DFT results

hexagonal Mg3Al4Ge2 [P-62m]
functional: DFT (r2SCAN)
reflectivity for light of wavelength 450 nm: 70 %
reflectivity for light of wavelength 550 nm: 65 %
reflectivity for light of wavelength 633 nm: 65 %
reflectivity for light of wavelength 650 nm: 66 %